Relaxed structures from a DFT study of interstitial O near the interface of amorphous HfO2 on amorphous Al2O3

They can include metastable forms and reference structures, such as a clean host or a free molecule. Learned potentials proposed many of the starting structures, and made any amorphous part.

A periodic cell (Al52Hf40O159), relaxed in r2SCAN:
251
Lattice="11 0 0 0 11 0 0 0 23.3476" pbc="T T T"
Al 3.33 7.185 -0.001
O 0.768 4.549 0.166
Hf 1.222 9.511 0.206
Hf 0.053 6.586 0.307
Hf 4.715 2.312 0.428
O 2.425 0.19 0.469
O 9.688 3.099 0.502
O 3.761 5.48 0.524
O 7.114 7.265 0.635
Hf 8.169 1.872 0.811
Hf 4.507 10.002 0.946
Hf 8.053 8.963 1.095
O 1.752 7.721 1.152
O 10.079 8.291 1.191
O 4.428 7.848 1.299
O 8.49 10.987 1.424
O 7.496 4.977 1.589
O 1.034 1.978 1.68
Hf 5.365 5.841 1.845
O 6.273 9.811 1.81
O 5.071 3.775 1.941
O 4.435 1.149 1.993
O 10.19 5.656 2.02
Hf 0.075 3.785 2.16
O 0.953 10.046 2.442
O 7.074 1.79 2.624
O 3.361 9.946 2.586
Hf 2.426 0.817 2.757
O 10.657 10.489 2.998
O 1.637 4.428 3.067
Hf 2.89 7.994 3.078
Hf 10.545 8.39 3.239
O 8.36 9.017 3.182
O 3.893 6.28 3.3
Hf 8.42 5.259 3.351
Hf 7.311 10.895 3.377
O 9.538 3.47 3.519
O 6.585 6.444 3.494
O 1.152 7.25 3.649
Hf 5.333 2.672 3.665
O 3.544 1.867 4.145
O 9.393 6.967 4.191
O 7.086 3.955 4.345
O 8.875 0.506 4.524
O 1.36 0.904 4.464
O 4.523 4.253 4.607
Hf 2.624 5.147 4.622
O 6.29 9.732 4.715
Hf 7.416 7.921 4.754
O 3.206 8.549 4.945
Hf 8.396 2.478 5.043
O 6.437 1.542 5.139
O 10.789 9.037 5.155
Hf 10.779 0.06 5.319
O 1.92 3.508 5.576
Hf 5.717 5.531 5.68
O 7.741 6.024 5.751
O 5.72 7.557 5.873
O 1.345 6.05 6.041
Hf 4.626 9.278 6.036
O 4.17 0.256 6.079
Hf 2.619 1.607 6.102
O 10.279 2.028 6.116
O 10.063 5.062 6.117
Hf 10.556 7.159 6.126
O 8.509 8.59 6.241
O 3.814 5.828 6.498
O 1.403 10.984 6.776
O 8.11 3.162 6.888
O 4.352 2.822 6.996
Hf 0.644 4.122 7.013
Hf 5.647 1.237 7.183
O 0.936 8.157 7.38
O 9.894 10.62 7.362
O 7.72 0.831 7.507
Hf 8.432 5.088 7.485
O 6.289 4.996 7.553
Hf 7.929 9.844 7.594
Hf 2.571 6.932 7.698
O 5.876 10.116 7.686
O 1.581 2.4 7.825
O 9.582 6.912 7.866
O 3.703 8.679 7.855
Hf 9.451 1.764 8.041
Hf 0.633 9.938 8.312
O 10.075 3.783 8.399
O 1.484 5.319 8.413
O 3.851 0.783 8.647
Hf 4.864 4.022 8.624
O 5.989 2.348 8.93
O 4.101 5.897 9.295
O 10.99 0.798 9.355
O 8.396 9.245 9.384
Hf 4.274 9.927 9.419
O 8.379 5.457 9.536
Hf 2.2 1.641 9.608
O 3.163 3.506 9.684
O 2.111 10.33 9.725
O 2.219 7.292 9.945
Hf 9.431 7.323 9.87
O 10.979 8.679 9.91
O 8.864 2.158 9.964
O 5.787 8.444 10.019
Hf 2.161 5.216 10.31
O 5.85 10.938 10.419
Hf 9.566 4.024 10.506
O 0.76 3.77 10.556
O 5.599 3.981 10.79
Hf 5.598 1.888 10.876
Hf 4.523 7.129 10.865
O 10.531 6.036 11.003
Hf 7.24 9.595 11.066
O 3.71 1.483 11.232
O 3.625 8.952 11.227
Hf 10.18 0.823 11.273
Hf 1.504 8.881 11.327
O 8.364 7.851 11.495
O 1.273 1.434 11.581
O 8.239 0.266 11.769
O 8.239 4.42 12.043
O 3.204 5.933 12.013
O 6.126 6.483 12.028
O 10.143 2.671 12.11
Al 6.504 4.739 12.056
O 10.97 10.105 12.102
Al 0.85 3.155 12.225
Al 2.738 1.202 12.718
O 6.474 2.08 12.696
Al 10.737 6.262 12.763
O 1.109 7.44 12.822
Al 7.471 7.315 12.973
O 6.826 9.082 13.001
O 0.624 4.757 13.098
O 2.123 10.459 13.218
Al 8.126 1.325 13.325
O 2.236 2.902 13.349
O 4.256 0.638 13.63
O 9.061 6.323 13.561
Al 2.728 6.611 13.619
O 9.813 0.714 13.698
O 6.571 4.576 13.854
Al 0.332 10.661 13.866
Al 8.363 4.531 13.969
O 3.536 8.194 13.992
Al 5.627 1.543 14.187
O 8.631 2.801 14.302
Al 3.576 10.019 14.252
O 7.018 0.47 14.529
O 4.361 5.855 14.485
Al 1.517 4.088 14.666
O 6.743 7.287 14.739
Al 6.829 9.706 14.664
O 0.866 1.199 14.881
Al 10.221 2.107 14.915
Al 4.887 7.521 15.011
Al 5.375 4.599 15.129
O 1.935 5.841 15.065
O 10.823 9.629 15.213
O 5.173 9.495 15.299
O 5.224 2.783 15.404
O 10.835 3.801 15.352
O 8.223 9.169 15.613
O 8.422 5.191 15.795
O 3.085 10.83 15.77
Al 8.204 7.289 15.876
Al 2.192 1.355 16.029
O 2.409 3.207 15.978
O 9.976 7.068 16.207
O 9.666 1.209 16.334
Al 9.322 10.411 16.346
Al 10.252 5.18 16.433
Al 0.049 8.446 16.501
O 4.286 7.335 16.676
Al 2.29 6.265 16.8
O 5.846 4.89 16.875
Al 4.34 10.307 16.997
O 1.62 7.924 17.144
Al 5.516 2.387 17.175
Al 7.629 4.67 17.328
O 5.324 0.709 17.385
O 7.256 2.853 17.373
O 0.737 5.507 17.352
O 7.353 7.171 17.472
Al 8.529 1.66 17.567
O 10.343 9.689 17.636
O 8.014 10.985 17.596
O 2.49 1.562 17.74
Al 2.537 3.4 17.772
Al 5.606 7.619 17.797
O 9.6 4.393 17.946
O 3.195 5.178 17.9
O 5.505 9.33 18.023
O 2.947 10.082 18.188
O 4.415 3.168 18.417
Al 4.906 4.984 18.451
Al 2.111 8.667 18.673
Al 6.835 10.291 18.667
O 1.174 3.549 18.954
Al 0.169 5.051 19.027
O 9.154 2.063 19.137
O 7.622 5.146 19.066
Al 2.692 0.521 19.239
O 5.323 6.59 19.167
Al 10.689 10.384 19.235
Al 8.005 7.005 19.256
O 9.721 6.931 19.52
O 7.636 8.899 19.482
O 0.86 0.641 19.552
Al 8.825 3.859 19.584
O 0.69 9.005 19.683
O 3.068 7.925 19.919
O 1.111 6.27 19.973
O 6.708 0.457 20.082
Al 1.006 2.311 20.201
O 2.758 2 20.29
O 5.355 4.455 20.272
Al 3.976 3.229 20.391
O 9.456 10.793 20.405
Al 8.271 1.298 20.527
Al 0.008 7.579 20.468
O 3.804 10.662 20.51
O 10.266 4.258 20.553
O 7.835 3.061 20.845
Al 2.691 6.329 20.778
Al 5.738 6.114 20.972
O 7.269 7.014 20.986
O 2.981 4.554 21.124
Al 4.006 8.904 21.096
Al 5.296 0.335 21.248
Al 7.261 8.752 21.193
O 5.074 2.269 21.424
O 5.674 9.398 21.537
Al 6.392 3.519 21.635
O 4.333 6.987 21.702
O 0.501 2.448 21.913
O 0.116 8.155 22.181
Al 9.522 10.656 22.156
O 8.469 1.047 22.305
Al 10.398 3.91 22.356
O 6.415 5.128 22.402
O 1.943 6.385 22.437
O 8.396 9.312 22.437
O 9.467 5.602 22.733
O 3.12 8.991 22.716
Al 2.515 4.596 22.904
O 0.051 10.993 22.921
O 5.194 0.416 23.026
O 2.848 2.837 23.234
Al 1.369 1.595 23.285
O 6.636 2.763 23.295
Al 7.79 5.751 23.34

A periodic cell (Al52Hf40O159), relaxed in r2SCAN:
251
Lattice="11 0 0 0 11 0 0 0 23.3476" pbc="T T T"
Al 3.335 7.18 0.014
O 0.771 4.519 0.165
Hf 0.056 6.544 0.302
Hf 1.255 9.52 0.262
Hf 4.734 2.305 0.43
O 2.474 0.174 0.503
O 9.66 3.084 0.486
O 3.779 5.477 0.529
O 7.011 7.167 0.623
Hf 8.203 1.819 0.791
Hf 4.529 10.034 0.994
O 8.871 10.798 0.964
Hf 7.975 8.812 1.089
O 1.756 7.633 1.155
O 9.924 8.085 1.217
O 4.432 7.872 1.34
O 1.031 1.945 1.636
O 7.488 4.944 1.606
O 6.389 9.942 1.778
Hf 5.362 5.831 1.854
O 4.37 1.158 1.991
O 5.061 3.769 1.951
O 10.172 5.558 2.026
O 9.198 0.481 2.225
Hf 0.071 3.728 2.169
O 0.859 9.895 2.26
O 6.944 1.698 2.537
Hf 2.343 0.738 2.741
O 3.426 9.946 2.673
O 1.625 4.421 3.065
Hf 2.86 8.01 3.068
Hf 10.614 8.485 3.142
O 8.396 9.114 3.155
Hf 8.457 5.261 3.335
O 3.872 6.291 3.308
O 6.604 6.476 3.479
Hf 7.355 10.961 3.515
Hf 5.282 2.629 3.641
O 9.549 3.46 3.568
O 1.093 7.286 3.673
O 3.478 1.832 4.135
O 9.398 7.008 4.151
O 7.083 3.959 4.344
O 1.242 0.876 4.43
O 4.513 4.235 4.603
Hf 2.62 5.14 4.613
O 8.896 0.582 4.7
Hf 7.447 7.935 4.733
O 6.322 9.741 4.765
O 3.185 8.505 4.971
O 10.731 9.226 5
O 6.456 1.531 5.113
Hf 8.4 2.558 5.113
Hf 10.773 0.156 5.526
O 1.906 3.507 5.573
Hf 5.714 5.545 5.652
O 7.743 6.05 5.747
O 5.739 7.57 5.857
O 1.314 6.057 6.015
Hf 10.523 7.186 6.048
Hf 4.61 9.264 6.035
O 4.173 0.253 6.074
Hf 2.639 1.633 6.104
O 10.034 5.081 6.106
O 10.318 2.15 6.239
O 8.561 8.606 6.225
O 3.804 5.847 6.477
O 1.419 0.034 6.84
O 4.347 2.812 6.985
O 8.076 3.189 6.957
Hf 0.612 4.11 7
Hf 5.639 1.227 7.2
O 0.903 8.219 7.295
O 9.897 10.644 7.44
O 7.712 0.834 7.533
O 6.273 5.025 7.536
Hf 8.42 5.136 7.499
Hf 2.528 6.952 7.644
Hf 7.919 9.844 7.582
O 5.873 10.106 7.689
O 1.613 2.436 7.839
O 9.607 6.924 7.844
O 3.685 8.688 7.85
Hf 9.411 1.806 8.12
O 10.056 3.825 8.435
O 1.488 5.326 8.383
Hf 0.644 9.936 8.369
Hf 4.865 4.037 8.619
O 3.866 0.784 8.651
O 5.984 2.361 8.925
O 4.11 5.905 9.3
O 10.994 0.835 9.382
O 8.381 9.232 9.365
Hf 4.28 9.924 9.424
O 8.367 5.501 9.547
Hf 2.209 1.66 9.613
O 3.177 3.52 9.685
O 2.121 10.346 9.748
O 2.192 7.313 9.907
Hf 9.427 7.337 9.859
O 10.98 8.697 9.916
O 8.845 2.194 10.014
O 5.792 8.453 10.016
Hf 2.169 5.245 10.28
O 5.854 10.947 10.416
Hf 9.581 4.066 10.531
O 0.776 3.796 10.558
O 5.613 3.992 10.786
Hf 5.602 1.898 10.876
Hf 4.546 7.126 10.867
O 10.527 6.056 11.008
Hf 7.246 9.605 11.067
O 3.718 1.497 11.239
O 3.632 8.942 11.225
Hf 10.195 0.847 11.308
Hf 1.519 8.884 11.348
O 8.377 7.869 11.494
O 1.286 1.453 11.592
O 8.246 0.27 11.767
O 3.198 5.957 11.997
O 6.141 6.489 12.027
O 10.168 2.706 12.123
O 8.243 4.437 12.053
Al 6.508 4.744 12.062
O 10.982 10.113 12.104
Al 0.876 3.183 12.227
Al 2.744 1.211 12.727
O 6.473 2.078 12.698
Al 10.741 6.277 12.772
O 1.11 7.453 12.829
Al 7.485 7.324 12.972
O 6.829 9.089 12.996
O 0.641 4.779 13.103
O 2.131 10.451 13.209
Al 8.121 1.322 13.331
O 2.252 2.919 13.356
O 4.254 0.637 13.637
O 9.065 6.336 13.564
Al 2.733 6.605 13.621
O 9.825 0.723 13.677
O 6.572 4.574 13.856
Al 0.341 10.658 13.874
Al 8.363 4.533 13.977
O 3.538 8.19 13.986
Al 5.627 1.538 14.191
O 8.63 2.799 14.298
Al 3.58 10.012 14.255
O 7.019 0.465 14.527
O 4.365 5.851 14.468
Al 1.526 4.091 14.677
O 6.746 7.291 14.732
Al 6.83 9.699 14.667
O 0.875 1.197 14.87
Al 10.227 2.109 14.905
Al 4.889 7.517 15.006
Al 5.372 4.593 15.129
O 1.946 5.842 15.073
O 10.829 9.628 15.222
O 10.838 3.801 15.343
O 5.172 9.488 15.291
O 5.224 2.78 15.402
O 8.229 9.164 15.61
O 8.423 5.189 15.788
O 3.075 10.813 15.772
Al 8.208 7.285 15.873
Al 2.191 1.344 16.035
O 2.408 3.196 15.983
O 9.98 7.066 16.206
O 9.667 1.199 16.315
Al 10.254 5.176 16.433
Al 9.329 10.401 16.356
Al 0.053 8.442 16.516
O 4.287 7.322 16.668
Al 2.293 6.263 16.811
O 5.846 4.881 16.872
Al 4.331 10.296 17.002
Al 5.519 2.377 17.173
O 1.623 7.919 17.16
Al 7.63 4.663 17.323
O 5.323 0.698 17.363
O 7.26 2.843 17.37
O 0.734 5.505 17.353
O 7.353 7.156 17.463
Al 8.538 1.652 17.555
O 8.015 10.979 17.587
O 2.486 1.547 17.743
O 10.345 9.681 17.651
Al 2.54 3.386 17.778
Al 5.606 7.604 17.794
O 9.596 4.374 17.93
O 3.195 5.167 17.901
O 5.505 9.317 18.012
O 2.946 10.069 18.199
O 4.412 3.151 18.406
Al 4.905 4.968 18.452
Al 2.106 8.658 18.696
Al 6.838 10.274 18.654
O 1.17 3.544 18.946
Al 0.167 5.052 19.031
O 9.184 2.031 19.122
O 7.627 5.136 19.058
Al 2.682 0.507 19.249
O 5.318 6.577 19.162
Al 8.014 6.987 19.25
Al 10.68 10.364 19.269
O 9.732 6.903 19.516
O 7.647 8.882 19.458
O 0.851 0.629 19.55
Al 8.828 3.836 19.566
O 0.685 8.986 19.708
O 3.072 7.919 19.937
O 1.117 6.261 19.978
O 6.706 0.436 20.064
Al 0.993 2.303 20.189
O 2.749 1.993 20.287
O 5.353 4.436 20.254
Al 3.976 3.213 20.393
O 9.447 10.747 20.445
Al 8.283 1.263 20.499
O 10.26 4.243 20.541
Al 0.002 7.559 20.494
O 3.79 10.653 20.528
O 7.819 3.028 20.79
Al 2.7 6.317 20.781
Al 5.742 6.096 20.965
O 7.268 7.007 20.972
O 2.992 4.543 21.121
Al 4.008 8.894 21.12
Al 5.299 0.316 21.245
Al 7.265 8.747 21.169
O 5.077 2.247 21.418
O 5.681 9.395 21.514
Al 6.402 3.482 21.618
O 4.347 6.977 21.71
O 0.508 2.452 21.903
O 0.075 8.102 22.217
Al 9.526 10.648 22.231
O 8.469 1.062 22.263
Al 10.398 3.891 22.347
O 6.424 5.09 22.371
O 1.958 6.364 22.432
O 8.356 9.282 22.459
O 9.454 5.553 22.734
O 3.155 8.982 22.76
O 0.166 10.981 22.794
Al 2.523 4.584 22.901
O 5.203 0.406 23.03
Al 1.397 1.563 23.243
O 2.869 2.823 23.216
O 6.66 2.757 23.293
Al 7.782 5.668 23.341

A periodic cell (Al52Hf40O159), relaxed in r2SCAN:
251
Lattice="11 0 0 0 11 0 0 0 23.3476" pbc="T T T"
O 0.84 4.523 0.16
Hf 1.295 9.511 0.24
Hf 0.103 6.517 0.309
Hf 4.675 2.293 0.425
O 2.539 0.16 0.548
O 9.819 3.096 0.471
O 3.792 5.46 0.483
O 7.095 7.002 0.747
Hf 8.122 2.235 0.896
Hf 4.551 10.013 0.95
O 9.418 10.403 1.044
O 1.807 7.603 1.123
Hf 8.001 8.743 1.062
O 9.915 7.935 1.24
O 4.468 7.864 1.281
O 7.729 4.581 1.49
O 1.077 1.894 1.639
O 6.446 9.949 1.671
O 8.808 0.465 1.803
Hf 5.277 5.856 1.879
O 4.463 1.181 2.037
O 5.076 3.792 1.957
O 10.248 5.51 2.038
Hf 0.148 3.693 2.155
O 0.986 9.786 2.296
O 7.061 1.829 2.681
O 3.535 9.95 2.685
Hf 2.401 0.718 2.755
O 1.709 4.399 3.041
Hf 2.804 8.066 3.053
Hf 10.593 8.463 3.124
O 8.402 9.104 3.138
Hf 8.514 5.202 3.261
O 3.847 6.344 3.283
O 6.692 6.398 3.379
Hf 7.341 10.928 3.427
O 9.576 3.396 3.52
Hf 5.286 2.656 3.661
O 1.069 7.254 3.652
O 3.477 1.857 4.14
O 9.383 6.973 4.136
O 1.252 0.841 4.415
O 7.123 3.991 4.374
O 8.901 0.537 4.597
O 4.52 4.276 4.586
Hf 2.613 5.163 4.611
Hf 7.431 7.904 4.69
O 6.283 9.723 4.669
O 3.113 8.529 4.968
O 10.718 9.199 4.989
Hf 8.379 2.515 5.073
O 6.424 1.549 5.156
Hf 10.76 0.138 5.504
O 1.896 3.52 5.564
Hf 5.716 5.524 5.701
O 5.668 7.544 5.716
O 7.707 6.108 5.824
O 1.303 6.064 6.014
Hf 10.505 7.184 6.037
Hf 4.589 9.267 5.985
O 4.15 0.248 6.055
Hf 2.622 1.635 6.1
O 10.024 5.081 6.093
O 10.29 2.113 6.201
O 8.514 8.629 6.178
O 3.795 5.838 6.495
O 1.403 0.033 6.832
O 8.082 3.178 6.93
O 4.329 2.812 6.982
Hf 0.607 4.12 6.997
Hf 5.625 1.219 7.188
O 0.887 8.216 7.294
O 9.886 10.632 7.421
O 7.699 0.823 7.529
Hf 8.415 5.124 7.496
O 6.264 5.004 7.575
Hf 2.513 6.958 7.647
Hf 7.912 9.834 7.575
O 5.866 10.085 7.639
O 1.596 2.435 7.828
O 9.589 6.938 7.833
O 3.689 8.678 7.824
Hf 9.397 1.804 8.098
O 10.055 3.815 8.42
O 1.48 5.322 8.382
Hf 0.63 9.934 8.36
O 3.849 0.765 8.628
Hf 4.842 4.021 8.637
O 5.966 2.346 8.923
O 4.099 5.894 9.318
O 10.984 0.826 9.373
O 8.375 9.224 9.363
Hf 4.272 9.907 9.405
O 8.375 5.493 9.543
Hf 2.204 1.647 9.599
O 3.15 3.514 9.694
O 2.115 10.334 9.739
O 2.171 7.312 9.894
Hf 9.424 7.332 9.853
O 10.968 8.705 9.92
O 8.835 2.19 9.999
O 5.789 8.441 10.008
Hf 2.147 5.25 10.287
O 5.856 10.932 10.388
Hf 9.575 4.052 10.526
O 0.755 3.793 10.554
O 5.607 3.975 10.792
Hf 5.613 1.878 10.877
Hf 4.553 7.114 10.874
O 10.534 6.056 11.001
Hf 7.244 9.596 11.064
O 3.724 1.479 11.219
O 3.628 8.932 11.213
Hf 10.194 0.83 11.299
Hf 1.513 8.881 11.343
O 8.374 7.86 11.49
O 1.289 1.444 11.574
O 8.244 0.264 11.765
O 3.192 5.961 11.998
O 6.145 6.477 12.031
O 10.161 2.681 12.118
O 8.245 4.428 12.054
Al 6.509 4.727 12.066
O 10.982 10.111 12.119
Al 0.869 3.168 12.218
Al 2.748 1.204 12.711
O 6.482 2.079 12.697
Al 10.742 6.271 12.766
O 1.11 7.452 12.827
Al 7.491 7.317 12.975
O 6.836 9.084 12.999
O 0.639 4.77 13.091
O 2.133 10.454 13.22
Al 8.128 1.321 13.335
O 2.25 2.909 13.342
O 4.268 0.635 13.616
O 9.069 6.327 13.562
Al 2.736 6.613 13.623
O 9.815 0.712 13.702
O 6.572 4.566 13.861
Al 0.336 10.658 13.894
Al 8.365 4.531 13.986
O 3.551 8.194 13.984
Al 5.633 1.539 14.188
O 8.633 2.797 14.304
Al 3.593 10.019 14.255
O 7.021 0.466 14.528
O 4.37 5.849 14.477
Al 1.521 4.094 14.662
O 6.755 7.294 14.738
Al 6.84 9.701 14.671
O 0.872 1.2 14.871
Al 10.223 2.108 14.924
Al 4.896 7.519 15.011
Al 5.377 4.589 15.139
O 1.939 5.848 15.064
O 10.836 3.807 15.337
O 5.183 9.494 15.299
O 10.827 9.649 15.266
O 5.237 2.765 15.419
O 8.228 9.178 15.635
O 8.419 5.187 15.797
O 3.109 10.84 15.767
Al 8.202 7.3 15.892
Al 2.195 1.351 16.022
O 2.412 3.203 15.962
O 9.966 7.072 16.224
O 9.685 1.225 16.359
Al 10.241 5.171 16.432
Al 9.325 10.424 16.396
Al 0.025 8.456 16.558
O 4.294 7.338 16.668
Al 2.27 6.271 16.804
O 5.859 4.881 16.876
Al 4.337 10.298 17.017
Al 5.535 2.366 17.191
O 1.603 7.923 17.171
Al 7.644 4.66 17.349
O 0.72 5.507 17.344
O 5.341 0.689 17.439
O 7.266 2.845 17.413
O 7.352 7.162 17.481
O 8.013 0.014 17.598
Al 8.566 1.675 17.618
O 2.488 1.554 17.726
O 10.316 9.689 17.707
Al 2.534 3.392 17.754
Al 5.605 7.616 17.801
O 9.585 4.352 17.93
O 3.187 5.174 17.876
O 5.505 9.323 18.041
O 2.929 10.072 18.18
O 4.4 3.16 18.39
Al 4.893 4.977 18.43
Al 2.082 8.673 18.701
Al 6.826 10.329 18.662
O 1.171 3.549 18.922
Al 0.175 5.06 19.026
O 7.647 5.144 19.088
Al 2.666 0.507 19.228
O 9.178 2.025 19.206
O 5.301 6.573 19.15
Al 8.036 7.018 19.252
O 7.688 8.94 19.439
Al 10.635 10.374 19.355
O 0.832 0.634 19.521
O 9.748 6.922 19.529
Al 8.839 3.836 19.605
O 0.682 9.004 19.745
O 3.081 7.932 19.913
O 1.132 6.28 19.951
O 6.754 0.446 20.128
Al 0.983 2.301 20.159
O 5.365 4.434 20.229
O 2.737 1.988 20.263
Al 3.971 3.201 20.338
O 10.296 4.266 20.526
Al 0.018 7.564 20.52
O 3.797 10.655 20.494
O 9.475 10.8 20.618
Al 8.321 1.266 20.665
Al 2.724 6.323 20.737
O 7.884 3.046 20.905
Al 5.769 6.109 20.937
O 7.259 7.061 20.934
O 3.007 4.542 21.071
Al 7.277 8.8 21.138
Al 4.021 8.904 21.087
Al 5.291 0.337 21.229
O 5.075 2.235 21.338
O 5.68 9.41 21.519
Al 6.366 3.5 21.559
O 4.365 6.979 21.682
O 0.532 2.465 21.873
O 0.109 8.118 22.25
Al 10.47 3.904 22.323
O 6.479 5.105 22.317
O 1.98 6.364 22.382
O 8.448 1.086 22.51
O 8.339 9.25 22.464
Al 9.525 10.682 22.453
O 0.287 0.013 22.739
O 9.512 5.542 22.712
O 3.163 8.983 22.728
Al 2.542 4.581 22.844
O 5.14 0.427 23.006
Al 1.394 1.527 23.218
O 2.849 2.812 23.175
O 6.536 2.785 23.238
Al 7.839 5.574 23.335
Al 3.351 7.171 23.317
